Calculated properties

At the ωB97M-V//ωB97X-D3(BJ) level, the gas-phase dissociative electron attachment e⁻ + GeH3(hmds) → GeH2(hmds) + H⁻ (hmds: bis(trimethylsilyl)amido) (remark: not checked against measurements) shows a thermochemical threshold at 0 K of 2.68 eV. At the ωB97M-V//ωB97X-D3(BJ) level, the gas-phase dissociative electron attachment e⁻ + Nb(iPr)F4 → Nb(iPr)F3 + F⁻ (remark: not checked against measurements) shows a thermochemical threshold at 0 K of 2.01 eV.